Simulation summary

| Compound | System | Theory | Remark | Fermi level above the monoclinic HfO₂ VBM at which charge states +2 and 0 have equal formation energy [eV] |
|---|---|---|---|---|
| C on Hf's site near the interface of monoclinic HfO2(001) on amorphous SiO2 | m-HfO₂, 0.4 Å from interface 2, 7×O coordination | HISS | one site in one model; includes a wider rearrangement of the stack; involves a charge at which the stack's own anions bond to each other; the same calculation in HSE06 missed its lab check | 1.57 |